crystal  case  method  remark  result
a free-standing (100) film of 6 cation layers cut from polar orthorhombic (Pca21) Hf0.5Zr0.5O2  polar axis c, Hf and Zr in alternate planes, with 2 × (O replaced by 2 F) on each face per 26 Å² cell  r2SCAN+rVV10  not checked against measurements  mean bond length of F bound to 1 cation (at the polarization's negative face) 1.89 Å; mean Bader charge of F bound to 1 cation (at the polarization's negative face) -0.65 e; avg. F bond length (F CN = 2, negative polar face) 2.10 Å; average partial charge (Bader) of F with cation coordination number 2 at the negative polar surface -0.74 e; avg. O bond length (O CN = 3, negative polar face) 2.12 Å; average partial charge (Bader) of O with cation coordination number 3 at the negative polar surface -1.33 e
slab model of the antipolar orthorhombic Pbca HfO2 (100) surface (free-standing, 6 cation layers)  indexed on a 10.0 × 5.2 × 5.0 Å cell, with 1 × (O replaced by 2 F) on each face per 26 Å² cell  r2SCAN+rVV10  not checked against measurements  average bond length d_avg of F at the surface (cation coordination number 1) 1.91 Å; mean net atomic charge from Bader analysis for surface fluorine bound to 1 cation -0.69 e; ⟨M–F⟩ bond length of 2-coordinated surface F atoms 2.09 Å; average Bader charge of 2-fold coordinated surface F -0.74 e; ⟨M–O⟩ bond length of 2-coordinated surface O atoms 1.96 Å; average Bader charge of 2-fold coordinated surface O -1.20 e